Computed values

DFT (PBEsol) run on orthorhombic HfTi2N3 in Immm, no. 71, (001)-oriented surface, 18.3 Å slab finished: density of states within about 0.2 eV of the Fermi energy = 0.389 states/eV per atom
DFT (PBEsol) run on monoclinic HCrO2 in Pm, no. 6, neutral Cr vacancy, supercell size: 32 atoms finished: average displacement of first-nearest-neighbor atoms away from the defect site = 0.157 Å, largest atomic shift in the host crystal = 0.229 Å
DFT (PBE) run on monoclinic Al2Cu in C2/m, no. 12, neutral C in an interstitial position, 36-atom supercell, Al-rich conditions finished: E_f = 1.38 eV
DFT-LDA run on SnO in Pmn21, sheet, 3 layers finished: electron affinity χ = 3.59 eV [observed: SnO (P4/nmm): electron affinity 3.8 eV (printed film about 4 nm thick, UPS)]
SevenNet-l3i5 (machine-learned potential) run on orthorhombic Hf3ZrO8 in Amm2, no. 38, neutral Hf vacancy (site 2 of 2), 24-atom simulation cell, with respect to the elemental phases finished: E_f = 16.41 eV
DFT (PBE) run on orthorhombic BiInO3 in Pnma, no. 62, (100)-oriented surface, 9.1 Å slab finished: ionisation energy = 5.77 eV
WC run on β-ZrSi in Cmcm, (010) surface, 10.0 Å film finished: density of states within about 0.2 eV of the Fermi energy = 0.806 states/eV per atom
DFT (PBE) run on cubic perovskite BaZrO3, As atom occupying an O lattice site, 4.17% As doping finished: total spin moment ms of the cell = 1 Bohr magnetons, largest atomic spin magnetic moment = 0.321 Bohr magnetons
r2SCAN meta-GGA run on orthorhombic WRu3O8 in Pmmm, no. 47, neutral O vacancy (site 2 of 4), 24-atom simulation cell, with respect to the elemental phases (remark: doubtful: the cells may differ in a second way, such as a distortion that only some of them made, so their differences needn't come from the stated change) finished: E_f = 3.92 eV
DFT-LDA run on rock-salt PbSe in Fm-3m, (110) surface, 4.4 Å film finished: electron affinity χ = 3.54 eV [observed: PbSe (Fm-3m): electron affinity 4.2 eV]
DFT-LDA run on orthorhombic Mg4S3Te in Amm2, no. 38 finished: CBM effective mass = 0.22 m_e
r²SCAN0 run on Li2PNO2 in Cmc21, Sn substituting for P, 1 in 6 finished: calculated max. energy gap near EF = 4.777 eV, calculated E_LUMO − E_HOMO = 1.592 eV, total spin moment ms of the cell = 1 Bohr magnetons, largest atomic spin magnetic moment = 0.484 Bohr magnetons
DFT (PBEsol) run on monoclinic In4Te5S in Cm, no. 8, neutral Te vacancy (site 3 of 3), supercell size: 30 atoms finished: calculated max. energy gap near EF = 0.869 eV, calculated E_LUMO − E_HOMO = 0.869 eV
DFT (PBE) run on 1T-HfS2 in P-3m1, P substituting for S, under +1.6% of biaxial strain in the (0001) plane, 1 in 18 (remark: doubtful: it includes the strain energy of another functional's geometry) finished: ΔE_sub = 2.72 eV
DFT (PBE) run on Li2CdZnP2 in R3m, (11-20) surface, 8.4 Å film finished: ionisation energy = 4.21 eV
SCAN run on rhombohedral InGa3P4 in R3m, no. 160 finished: calculated max. energy gap near EF = 1.380 eV, calculated E_LUMO − E_HOMO = 1.380 eV
DFT-LDA run on alpha-Hg3S2Cl2, Se atom occupying a Cl lattice site, 25% Se doping (remark: doubtful: the moment doesn't fit the electron count, so bands are partly filled on this k-mesh) finished: total spin moment ms of the cell = 0.568 Bohr magnetons, largest atomic spin magnetic moment = 0.219 Bohr magnetons
DFT (PBE) run on InGaO2, Cd atom occupying an In lattice site in a sheet, 25% Cd doping (remark: doubtful) finished: total spin moment ms of the cell = 0.125 Bohr magnetons, largest atomic spin magnetic moment = 0.036 Bohr magnetons
DFT (PBEsol) run on SnSiGe2 in P3m1, (11-20) surface, 6.2 Å film, hydrogen-capped finished: surface energy γ relative to the bulk crystal and gas-phase H2 = 0.290 J m⁻²
PBEsol+D3(BJ) run on trigonal MgZn3O4 in P3m1, no. 156, (11-20)-oriented surface, 6.5 Å slab (remark: doubtful: it includes the strain energy of another functional's geometry) finished: γ_surf = 1.61 J m⁻²
BLYP run on O3-NaScO2 in R-3m, neutral Sc vacancy, 28-atom cell, from the pure elements (remark: doubtful: it includes the strain energy of another functional's geometry) finished: E_f = 12.54 eV
DFT (PBEsol) run on trigonal Cd3SSeTe in P3m1, no. 156, Sb atom occupying a Te lattice site, 1 out of 4 (remark: doubtful: the moment doesn't fit the electron count, so bands are partly filled on this k-mesh) finished: total spin moment ms of the cell = 0.667 Bohr magnetons, largest atomic spin magnetic moment = 0.141 Bohr magnetons
DFT (PBE) run on tetragonal SiGe in I-4m2, no. 119 finished: a = 3.970 Å, c-axis length = 28.04 Å
vdW-DF2 run on orthorhombic IrPtGeSi in Pmn21, no. 31, (100)-oriented surface, 3.6 Å slab finished: density of states within about 0.2 eV of the Fermi energy = 0.466 states/eV per atom